Simulation summary

crystal, space group, theory, result
InBa3As3, #62, HSE06, calculated E_gap 1.05 eV
cubic ZrBaO3, -, r2SCAN shifted to the HSE06 gap, direct absorption onset at α = 10 μm⁻¹ 5.55 eV; absorption coefficient at 589 nm from direct transitions 0.00 per μm; theoretical maximum power conversion efficiency of a 0.5 μm thick solar cell from direct absorption 0.0 %
Ba4Ag2Mn2O2(AsO3)(AsO4)3, P1, r2SCAN+U, number of electrons in occupied 4s states per As atom 0.7; normalized first moment of the occupied As 4s projected density of states about the VBM -8.85 eV; number of electrons in occupied 4p states per As atom 1.4; normalized first moment of the occupied As 4p projected density of states about the VBM -5.28 eV; number of electrons in occupied 2p states per O atom 5.1; normalized first moment of the occupied O 2p projected density of states about the VBM -3.51 eV
C16H20BrN, #4, HSE06, calculated smallest direct gap 4.49 eV; calculated band gap in the presence of spin-orbit coupling 4.47 eV